Simulation summary

Ti8CN3 [P-4m2, No. 115], substitutional sulfur impurity at the nitrogen site (S_N) (site 1 of 2), on 1 of 6 sublattice sites; optPBE-vdW; density of states within about 0.4 eV of the Fermi level 0.581 states/eV per atom
Ba2SrInGaSn2 [P1, No. 1]; r2SCAN; density of states within about 0.4 eV of the Fermi level 0.348 states/eV per atom; energy of mixing from Ba3InGaSn2 and Sr3InGaSn2 in the Imm2 structure 10.33 meV/atom